With LAK on r²SCAN geometries, we obtain for an O atom (bonded to 1 Ga and 3 Zn; 3.03 Å from the defect) at an O vacancy holding two H (charge +2; as one H on metal and a hydroxyl; the missing O was bonded to 1 In, 1 Ga and 2 Zn; nearest metals Ga at 1.8 Å, In at 2.1 Å, Zn at 2.4 Å, Zn at 2.5 Å and In at 3.5 Å) in InGaZnO4 quenched into the amorphous state at 270 K ps⁻¹ (remark: such values missed their lab check; a learned potential made the glass; the sign means little, as η is near 1) a C_Q(¹⁷O) of 2.57 MHz.